DFT results

formula, symmetry, theory, remark, magnetic moment [μB/atom]
CaMg2N2, P-3m1, vdW-DF3-opt2, -, 0.00
Cd2ZnS3, Cmc21, HSE06, -, 0.00
YAlI, P-3m1, r2SCAN+rVV10, -, 0.00
LaPdHg, P-62m, r²SCAN, -, 0.00
K2LiCrF6, Fm-3m, r2SCAN+U, the magnetic order is undecided, 0.00
BiSb, Amm2, vdW-DF-cx, -, 0.00
KMgP, P63/mmc, HSE06, -, 0.00
ScVN2, P63/mmc, r2SCAN+rVV10, -, 0.00
Hf3Zr3ReSb2, P-62m, r²SCAN, the magnetic order is undecided, 0.03
CsBrF2, R-3m, r2SCAN+rVV10, -, 0.00
Rb2YInF6, Fm-3m, r2SCAN+rVV10, -, 0.00
Ca3Cu2FeN4, P-4m2, PBEsol, -, 0.00
CsHgCl3, P3221, r2SCAN+rVV10, -, 0.00
LiHCl2, Pmn21, r2SCANh, -, 0.00
ordered LiSn0.5Ge0.5O2, I-42m, r²SCAN, -, 0.00
Zr2S, P63/mmc, r2SCAN+rVV10, -, 0.00
Sr2SiS3F2, Pnma, r²SCAN, -, 0.00
Sn2O3, Pmn21, LDA, -, 0.00
KBF4, P-421c, r²SCAN, -, 0.00
ordered K0.5Na0.5CN, R-3m, r2SCAN+rVV10, -, 0.00
V6OsPd, Pm-3, r²SCAN, -, 0.00
KAuF4, I4/mcm, r2SCAN+rVV10, -, 0.00
SrZnO2, P3121, r²SCAN, -, 0.00
Li3Mg3Al2Si, P-62m, r²SCAN, -, 0.00